At the r²SCAN+rVV10 level, the KAuS (110) surface in Cmcm shows a surface energy of 0.36 J/m².

At the DFT-PBE level, the (001) surface of Ba2Ir3PtSn4 in P4/nmm shows a surface energy of 0.79 J/m².

According to r²SCAN+rVV10, the Cs₂SnF₄ (110) surface in I4mm (remark: may be polar) has a surface energy of 0.58 J/m².

At the r²SCAN+rVV10 level, the HfBe (110) surface in Pm3̄m shows a surface energy of 2.65 J/m².

According to r²SCAN+rVV10, the MgI₂ (0001) surface in P3̄m1 has a surface energy of 0.09 J/m².

At the r²SCAN+rVV10 level, the CsPt₂B₂ (001) surface in I4/mmm shows a surface energy of 0.55 J/m².

According to r²SCAN+rVV10, the (01-12) surface of LiBi3O6 in R3 has a surface energy of 0.66 J/m².

According to DFT-PBE, the CsLu₄In₅ (001) surface in P4/mmm has a surface energy of 0.16 J/m².

According to DFT-r2SCAN, the (10-10) surface of ScAlCO in P63mc has a surface energy of 1.62 J/m².

At the r²SCAN+rVV10 level, the antiperovskite Sc₃InB (221) surface shows a surface energy of 1.68 J/m².

At the DFT-r2SCAN level, the (010) surface of TaO(AsO4) in P212121 shows a surface energy of 1.15 J/m².

At the r²SCAN+rVV10 level, the ThRu₂P₂ (001) surface in I4/mmm shows a surface energy of 1.58 J/m².

According to DFT-PBE, the NbRh (001) surface in Pmma has a surface energy of 1.86 J/m².

According to DFT-r2SCAN, the KNi₁₂B₆ (112̄0) surface in R3̄m (no spin) has a surface energy of 2.08 J/m².

At the r²SCAN+rVV10 level, the BaP (210) surface in Fm3̄m shows a surface energy of 0.56 J/m².

According to r²SCAN+rVV10, the MgTaO₂N (001) surface in P2₁/m has a surface energy of 0.25 J/m².